At the DFT (r2SCAN) level, the (11-20) rhombohedral Hf<sub>2</sub>ZrNbN<sub>3</sub> surface [R3m] (7.9 Å film) shows a work function φ of 3.37 eV.

At the DFT (LDA) level, monoclinic Sc<sub>6</sub>S<sub>5</sub> [C2/m] shows an average DOS within approximately ±0.4 eV of the Fermi level of 0.519 states/eV per atom.

According to PET-OMat-S (machine-learned potential), a neutral Rh-on-La antisite (RhLa) in tetragonal LaYRh<sub>4</sub>Si<sub>4</sub> [P4/mmm] (40-atom cell, from the pure elements) has an E<sub>form</sub> of 2.72 eV.

According to DFT (r2SCAN), rhombohedral ordered Cd<sub>0.8</sub>Hg<sub>0.2</sub>Se [R3m] has a V/N of 29.1 Å³ per atom.

At the DFT (LDA) level, orthorhombic YIrGe [Pnma] (remark: doubtful: it includes the strain energy of another functional's geometry) shows a formation enthalpy of -0.99 eV per atom.

At the DFT (LDA) level, LaSc2BiO6 [Pmm2] shows a theoretical largest spacing between adjacent energy levels near the Fermi level of 3.113 eV and a theoretical energy gap between occupied and unoccupied states of 3.113 eV.

According to DFT (r2SCAN), the (001) monoclinic Y<sub>2</sub>Pt<sub>6</sub>Al surface [C2/m] (6.0 Å film) has an average DOS within approximately ±0.2 eV of the Fermi level of 0.551 states/eV per atom.

According to hybrid DFT (HSE06), rhombohedral Li<sub>2</sub>NiO<sub>6</sub>I [R3] has an average DOS within approximately ±0.4 eV of the Fermi level of 0.198 states/eV per atom, a spin polarization near the Fermi level of 99.72 % and a maximum atom-resolved spin moment of 1.248 μB.

At the r²SCAN+rVV10 level, orthorhombic Hf<sub>3</sub>SiO<sub>8</sub> [Immm] shows a hole eff. mass (directional harmonic avg.) of 1.703 m_e.

At the r²SCAN+rVV10 level, V substituting for Mo in Na2MoO4 [Fddd] (1 in 4) shows a ΔE<sub>sub</sub> of 1.04 eV.

At the DFT-PBEsol level, the (010) orthorhombic K<sub>2</sub>AuCoO<sub>4</sub> surface [Amm2] (11.1 Å film) shows a work function φ of 3.19 eV.

According to MACE-MPA-0 (machine-learned potential), tetragonal Ti<sub>5</sub>IrGa<sub>2</sub> [I4/mmm] has a Voigt–Reuss–Hill shear modulus of 42.67 GPa, a VRH-averaged elastic modulus E of 115.4 GPa, a second-order elastic constant C<sub>11</sub> of 202.1 GPa, a second-order elastic constant C<sub>12</sub> of 92.79 GPa, a second-order elastic constant C<sub>13</sub> of 109.7 GPa and a second-order elastic constant C<sub>33</sub> of 147.9 GPa.

According to DFT-PBEsol, monoclinic HfNb<sub>2</sub>Ti<sub>3</sub>C<sub>6</sub> [C2/m] has an average DOS within approximately ±0.4 eV of the Fermi level of 0.272 states/eV per atom.

At the DFT (LDA) level, the (110) tetragonal Sc<sub>5</sub>SiS<sub>4</sub> surface [I4/m] (5.8 Å film) (remark: doubtful: it includes the strain energy of another functional's geometry) shows an E<sub>surf</sub> of 1.14 J m-2.

At the hybrid DFT (HSE06) level, Si on the P site (SiP) in triclinic Al<sub>6</sub>PAsSb<sub>4</sub> [P1] (1 in 4) (remark: doubtful: the k-mesh, or the interpolation on it, may be too coarse) shows a theoretical largest spacing between adjacent energy levels near the Fermi level of 1.441 eV.

At the DFT-PBEsol level, TiTaMn4 [F-43m] shows an average DOS within approximately ±0.4 eV of the Fermi level of 1.374 states/eV per atom, a spin polarization near the Fermi level of 7.07 % and a maximum atom-resolved spin moment of 0.543 μB.